First-principles data

crystal, system, method, remark, "relaxed depth of the Cl that stays below the host's highest atom, negative above it [Å]", distance from the Cl that stays to the nearest H atom (after relaxing) [Å], "broken-bond count in the slab among the atoms that remain, after relaxation"
rearranged form of amorphous Si3N4 with F and NH, "one impact of a neutral 25 eV Cl atom, incident along the normal, on a line that passes 1.77 Å from H 0.7 Å above the top and 1.30 Å from N at the top, slab at 0 K", r²SCAN molecular dynamics, "not checked against measurements; a longer run might end differently; one trajectory, not a mean; a learned potential made the glass", -1.3, 2.45, 0.00